HSE06 predicts that Be₂CdS₂Se (Imm2) (-1.6% [100] uniaxial strain) has a calculated direct band gap of 2.457 eV.

DD-r2SCANH predicts that HfPbSe₃ (P1̄) has a calculated direct band gap of 1.274 eV.

TASK predicts that Te₂As₂S (R3̄m) (at 1 GPa) has a calculated direct band gap of 0.795 eV.

HSE06 predicts that potassium azide (KN₃) (R3̄m) (+2.25% shear deformation between [11̄00] and [112̄0]) has a calculated direct band gap of 5.713 eV.

vdW-DF3-opt2 predicts that HfCu₂MgTe₄ (I4̄2m) (-2% equibiaxial strain in (001)) has a calculated direct band gap of 0.721 eV.

RS-DDH gives FeSeS (Pmn2₁) (+1.5% shear deformation between [010] and [001]) a calculated direct band gap of 1.677 eV.

PBEsol gives Ca₂SSe (R3̄m) (-1.5% equibiaxial strain in (0001)) a calculated direct band gap of 2.660 eV.

r2SCAN gives Al₆P₂AsSb₃ (P3m1) (+3% equibiaxial strain in (112̄0)) a calculated direct band gap of 0.460 eV.

WC predicts that AgTeO₃ (P2₁/m) has a calculated direct band gap of 1.257 eV.

HSE06 predicts that AgLaBaS₃ (Cmcm) (+1.5% [001] uniaxial strain) has a calculated direct band gap of 2.974 eV, a strain-induced change in total energy of 1.283 meV atom⁻¹ and an axial stress under uniaxial loading (tensile positive) of 1.025 GPa.

PBEsol predicts that Hf₂N₂Se (Immm) has a calculated direct band gap of 1.843 eV.

HSE06 predicts that NaScSTe (Cc) has a calculated direct band gap of 2.662 eV and an orientationally averaged effective hole mass (harmonic average) of 0.531 m0.

LDA gives montroydite (HgO) (Pnma) (+3.38% shear strain between [100] and [001]) a calculated direct band gap of 1.458 eV.

HSE06 predicts that InAgMgSe₃ (Cm) has a calculated direct band gap of 1.226 eV.

MVS predicts that CdNaKO₂ (C2/m) has a calculated direct band gap of 1.919 eV.

DSH predicts that K3NaSe4O10 (Pm) has a calculated direct band gap of 4.689 eV.